Computed values

Compound; Symmetry; System; Theory; Remark; Result
(010)-oriented RuCoNi surface; P2₁/m, #11; t_film = 5.1 Å; PBEsol; -; "density of states within about 0.2 eV of the Fermi energy 1.620 states/eV per atom; spin polarization around the Fermi energy -15.74 %; maximum atom-resolved spin moment 1.612 Bohr magnetons"
(100)-oriented ZrTiGeSi₃ surface; C2, #5; t_film = 8.7 Å; PBE; -; density of states within about 0.2 eV of the Fermi energy 0.464 states/eV per atom
(112̄0)-oriented Ni₂PAs surface; P6̄m2, #187; t_film = 7.0 Å; rVV10; -; density of states within about 0.2 eV of the Fermi energy 0.593 states/eV per atom
(010)-oriented TaWO₄ surface; Cmmm, #65; t_film = 7.0 Å; r2SCAN; doubtful; density of states within about 0.2 eV of the Fermi energy 0.350 states/eV per atom
(0001)-oriented ω-Zr surface; P6/mmm, #191; t_film = 8.3 Å; r2SCAN; -; density of states within about 0.2 eV of the Fermi energy 1.366 states/eV per atom
(101̄0)-oriented Ta₂N surface; P3̄m1, #164; t_film = 5.4 Å; PBE; -; density of states within about 0.2 eV of the Fermi energy 0.980 states/eV per atom
MoReS₃Se; Pm, #6; two-dimensional crystal, 3L; r2SCAN+D3(BJ); -; density of states within about 0.2 eV of the Fermi energy 0.504 states/eV per atom
(0001)-oriented hexagonal close-packed Y surface; -; t_film = 11.1 Å; LDA; -; density of states within about 0.2 eV of the Fermi energy 2.223 states/eV per atom